Simulation summary

SnGeTe2 (Cm), (010) surface, 8.6 Å film / GGA-PBEsol / ionization potential: 4.48 eV
(010) ordered Sr$_{0.25}$Ca$_{0.75}$O surface (C2/m, no. 12), 3.4 Å film / GGA-PBEsol / ionization potential: 3.68 eV
(10-10) WZ aluminum arsenide surface, 14.0 Å film / GGA-PBE / ionization potential: 5.31 eV [measured: AlAs (F-43m): ionisation energy 6 eV]
(110) zinc-blende gallium(III) nitride surface (F-43m, no. 216), 6.4 Å film / PBE0@PBE / ionization potential: 7.00 eV [measured: GaN (P63mc): ionisation energy 7.5 eV (p-type; sum of electron affinity and band gap)]
(001) ordered Ge$_{0.5}$Si$_{0.5}$O$_2$ surface (P2$_1$/c, no. 14), 4.7 Å film / PBEsol+D3 / ionization potential: 8.10 eV
(100) SnSi$_2$C$_3$ surface (Imm2, no. 44), 9.7 Å film / LDA / ionization potential: 5.39 eV
(010) Pb$_6$SSe$_2$Te$_3$ surface (C2/m, no. 12), 13.2 Å film / GGA-PBEsol / ionization potential: 4.71 eV
(11-20) boron phosphide surface (R-3m, no. 166), 6.4 Å film / GGA-PBE / ionization potential: 5.26 eV